With LAK on r2SCAN geometries, we obtain for a Ga atom (neighbours O at 1.84, 1.85 and 1.89 Å; nearest metal Zn at 2.90 Å; 1.97 Å from the defect) with the most spin in its sphere at an O vacancy holding one H (charge 0; as H on metal; the missing O was bonded to 1 In, 1 Ga and 2 Zn; nearest metals Ga at 2.0 Å, Zn at 2.2 Å, In at 2.3 Å, Zn at 2.4 Å and In at 3.5 Å) in amorphous InGaZnO4 (remark: a learned potential made the glass; it may ionize in a larger cell; this form is never the stable one in HSE06) a net s spin on the atom (in its PAW sphere) of 0.175 electrons, a net p spin on the atom (in its PAW sphere) of 0.119 electrons and a net d spin on the atom (in its PAW sphere) of -0.002 electrons.